DFT results

- baddeleyite-type hafnium oxide, Te atom occupying an O lattice site, on the O site with 4 Hf neighbours at a mean 2.20 Å, net spin 0 μB at charge +4 and 1 μB at charge +3: DD-r2SCAN (remark: it has rearranged away from the named sites; one charge is never the lowest (negative U); an unsure charge correction; such values missed their lab check) photon energy of vertical emission on electron capture at charge +4, if radiative 1.77 eV, vertical electron photoionization energy of the defect in charge state +3 4.92 eV
- wurtzite gallium nitride [#186], interstitial Ti, net spin 1 μB at charge +3 and 2 μB at charge +2: HSE06 (remark: such energies were too low in their lab check) photon energy of vertical emission on electron capture at charge +3, if radiative 0.27 eV, vertical electron photoionization energy of the defect in charge state +2 2.12 eV, vertical emission energy for radiative hole capture at charge state +2 1.09 eV, vertical optical ionization energy, hole to the valence band, initial charge state +3 2.94 eV
- beta-gallium oxide, pair made of a vacant O site and a vacant O site, on the O site with 3 Ga neighbours at a mean 1.91 Å and the O site with 3 Ga neighbours at a mean 1.87 Å, net spin 0 μB at charge +2 and 1 μB at charge +1: r2SCAN (remark: one charge is never the lowest (negative U); the host also self-traps holes; such energies were too low in their lab check) vertical emission energy for radiative hole capture at charge state +1 1.26 eV
- diamond cubic silicon, pair made of a substitutional Sn impurity and a substitutional Pt impurity, net spin 0 μB at charge +2 and 1 μB at charge +1: HSE06 (remark: such energies were too low in their lab check) photon energy of vertical emission on electron capture at charge +2, if radiative 0.95 eV, vertical optical ionization energy, hole to the valence band, initial charge state +2 0.19 eV
- β-silicon nitride, Zn atom occupying a Si lattice site, net spin 1 μB at charge -1 and 0 μB at charge -2: HSE06 (remark: such energies were too low in their lab check) photon energy of vertical emission on electron capture at charge -1, if radiative 3.41 eV, vertical electron photoionization energy of the defect in charge state -2 5.02 eV, vertical emission energy for radiative hole capture at charge state -2 0.75 eV, vertical optical ionization energy, hole to the valence band, initial charge state -1 2.36 eV
- 4H-SiC [P63mc], Cl on C's site, on the hexagonal site of C, net spin 0 μB at charge +3 and 1 μB at charge +2, in a metastable form at charge +3: DD-r2SCAN (remark: such values missed their lab check) photon energy of vertical emission on electron capture at charge +3, if radiative 1.18 eV, vertical electron photoionization energy of the defect in charge state +2 2.33 eV, vertical emission energy for radiative hole capture at charge state +2 1.18 eV, vertical optical ionization energy, hole to the valence band, initial charge state +3 2.32 eV
- diamond-cubic Ge [Fd-3m], interstitial vanadium (V, which isn't a vacancy), net spin 3 μB at charge +2 and 4 μB at charge +1: HSE06 (remark: such energies were too low in their lab check) photon energy of vertical emission on electron capture at charge +2, if radiative 0.46 eV, vertical electron photoionization energy of the defect in charge state +1 0.50 eV, vertical emission energy for radiative hole capture at charge state +1 0.30 eV, vertical optical ionization energy, hole to the valence band, initial charge state +2 0.33 eV
- alpha-alumina [#167], Sb atom occupying an Al lattice site, net spin 0 μB at charge +2 and 1 μB at charge +1: DD-r2SCAN (remark: one charge is never the lowest (negative U); such values missed their lab check) photon energy of vertical emission on electron capture at charge +2, if radiative 2.39 eV, vertical electron photoionization energy of the defect in charge state +1 6.61 eV, vertical emission energy for radiative hole capture at charge state +1 3.54 eV, vertical optical ionization energy, hole to the valence band, initial charge state +2 7.76 eV
- α-quartz SiO2 [P3221], interstitial Si, net spin 0 μB at charge +4 and 1 μB at charge +3, in a metastable form at charge +4: r2SCAN (remark: a lower electronic state was found; one charge is never the lowest (negative U); an unsure charge correction; such energies were too low in their lab check) photon energy of vertical emission on electron capture at charge +4, if radiative 3.63 eV, vertical optical ionization energy, hole to the valence band, initial charge state +4 2.98 eV
- zinc-blende SiGe [F-43m], interstitial Zn, an ordered alloy, net spin 1 μB at charge +1 and 0 μB at charge 0: DD-r2SCAN (remark: such values missed their lab check) photon energy of vertical emission on electron capture at charge +1, if radiative 0.60 eV, vertical electron photoionization energy of the defect in charge state 0 0.64 eV, vertical emission energy for radiative hole capture at charge state 0 0.46 eV, vertical optical ionization energy, hole to the valence band, initial charge state +1 0.50 eV